Calculated properties

## BaCaLi2Sb2 [P-3m1, No. 164]
AM05 results
energy of formation: -0.94 eV per atom

## CuKS [P-6m2, No. 187]
r²SCAN results
energy of formation: -0.85 eV per atom

## Cd3Hg3SSe2Te3 [Cm, No. 8]
rev-vdW-DF2 results
remark: doubtful: it includes the strain energy of another functional's geometry
energy of formation: -0.29 eV per atom

## FeNi3S4 [P-43m, No. 215]
BEEF-vdW results
energy of formation: -0.43 eV per atom

## AlAsCaO [P63mc, No. 186]
AM05 results
remark: doubtful: it includes the strain energy of another functional's geometry
energy of formation: -1.80 eV per atom

## FeIr3 [I4/mmm]
r²SCAN results
energy of formation: -0.09 eV per atom

## PtTi2V [P4/mmm, No. 123]
HSE results
energy of formation: -0.58 eV per atom

## Co7In [Fm-3m, No. 225]
HSE results
remark: doubtful: the cell isn't fully relaxed
energy of formation: -0.04 eV per atom

## PdPt2Si [Fmmm, No. 69]
vdW-DF3-opt1 results
remark: doubtful: it includes the strain energy of another functional's geometry
energy of formation: -0.52 eV per atom

## HfVW2 [Cmmm, No. 65]
HSE results
energy of formation: 0.14 eV per atom

## Cs2AuH5 [I4mm]
GGA-PBEsol results
energy of formation: -0.21 eV per atom

## Au2Ge3Mg2SiSr2 [C2, No. 5]
AM05 results
remark: doubtful: it includes the strain energy of another functional's geometry
energy of formation: -0.55 eV per atom

## AlSi [P21/m, No. 11]
RPA@r²SCAN results
energy of formation: 0.23 eV per atom

## Rb2InBiBr4Cl2 [P1]
rVV10 results
remark: doubtful: it includes the strain energy of another functional's geometry
energy of formation: -1.46 eV per atom

## Ge3LaRu [I4mm, No. 107]
LDA results
energy of formation: -0.67 eV per atom

## B2GaN2P [I-4m2, No. 119]
vdW-DF2 results
energy of formation: -0.23 eV per atom

## ZrMo2VSi4 [Pmm2]
HSE results
remark: doubtful: it includes the strain energy of another functional's geometry
energy of formation: -0.28 eV per atom

## AlGa3S2Se4 [Cm, No. 8]
PET-MAD-S 1.6 (machine-learned potential) results
energy of formation: -0.80 eV per atom

## CaCdMgSi2 [I-4m2, No. 119]
MS-PBEl results
energy of formation: -0.21 eV per atom

## Cl2HK [R-3m, No. 166]
RPA@r²SCAN results
energy of formation: -1.35 eV per atom

## CoCu2Ru2 [Immm, No. 71]
GGA-PBEsol results
energy of formation: 0.25 eV per atom

## TiSnTe4 [I-4]
GGA-PBEsol results
energy of formation: -0.18 eV per atom

## CN2TaW2 [Amm2, No. 38]
rMS-RPBEl results
remark: doubtful: it includes the strain energy of another functional's geometry
energy of formation: -0.25 eV per atom

## AuCa2NNi [P4/mmm, No. 123]
BLYP results
energy of formation: -0.92 eV per atom